Simulation summary

Formula; System; Functional; Remark; Result
β-Si3N4(0001) with 6.0 NH2 and 6.0 NH per nm²; "reaction N-SiH(NMe2)2* + NH3 + NH3 → N-SiH(NH2)(NMe2)* + HNMe2 + NH3 (co-reactant's ligand exchange; following N-H* + SiH(NMe2)3 → N-SiH(NMe2)2* + HNMe2; the grafted Si is bonded to one NH of the surface), 1.50 nm² cell"; r2SCAN+rVV10; -; "ΔZPE‡ relative to the adsorbed pre-reaction complex 0.02 eV; ΔZPE (separated reactants → transition state) 0.14 eV; zero-point correction to the co-adsorption energy of both molecules before reaction 0.13 eV; zero-point energy correction to the reaction energy (separated reactants to separated products) 0.10 eV"
low-cristobalite SiO₂(101) carrying 4.9 single (Q³) SiOH groups per 100 Å²; "reaction Si-O-H* + Ti(OMe)4 → Si-O-Ti(OMe)3* + MeOH (next cycle's ligand exchange; following O-H* + SiCl4 → O-SiCl3* + HCl and then O-SiCl3* + H2O → O-SiCl2(OH)* + HCl and then O-SiCl2(OH)* + H2O → O-SiCl(OH)2* + HCl and then O-SiCl(OH)2* + H2O → O-Si(OH)3* + HCl; the grafted Si is bonded to one O of the surface), in-plane supercell area of 1.63 nm²"; r2SCAN+rVV10; -; "ΔZPE‡ relative to the adsorbed pre-reaction complex -0.11 eV; ΔZPE (separated reactants → transition state) -0.08 eV; ZPE correction to E_ads (before reaction) 0.02 eV; zero-point energy correction to the reaction energy (separated reactants to separated products) -0.03 eV"
clean germanium (001) surface with a 2×1 reconstruction; "reaction B(CH3)3(g) → B(CH3)2* + CH3* (dissociative adsorption; the two halves go to the two atoms of one dimer) at whichever two nearby dimer atoms give the lowest path (bare Ge and bare Ge), A = 2.56 nm² per surface cell"; r2SCAN+rVV10; -; "ΔE_ZPE of the intrinsic activation barrier (adsorbed state → TS) 0.00 eV; ZPE(TS) − ZPE(separated reactants) 0.03 eV; ΔZPE_ads before reaction 0.04 eV; zero-point energy correction to the reaction energy from the separated reactants to the product 0.03 eV"
hydroxylated m-HfO₂(1̄11) (2.3 terminal OH nm⁻², 2.3 bridging OH nm⁻²); "reaction O-Hf(OtBu)3* + H2O → O-Hf(OH)(OtBu)2* + tBuOH (co-reactant's ligand exchange; following O-H* + Hf(OtBu)4 → O-Hf(OtBu)3* + tBuOH; the grafted Hf is bonded to two O of the surface), A = 1.31 nm² per surface cell"; r2SCAN+rVV10; the saddle may be that of another motion; "ΔE_ZPE of the intrinsic activation barrier (adsorbed state → TS) -0.01 eV; ZPE(TS) − ZPE(separated reactants) 0.11 eV"
bare WZ ZnO (101̄0) surface; etch step Cl2(g) → Cl (on 1 O and 1 Zn) + Cl (on 2 Zn), with the surface's Zn-O formed, and Zn-O parted (Cl2 breaking its Cl-Cl bond), simulation cell of 1.34 nm²; r2SCAN+rVV10; -; "vibrational zero-point correction to ΔE‡ with respect to the pre-reaction adsorption complex -0.05 eV; ΔZPE (separated reactants → TS) -0.03 eV; ZPE correction to E_ads (before reaction) 0.02 eV; ZPE correction to the reaction energy (separated reactants → product) 0.00 eV"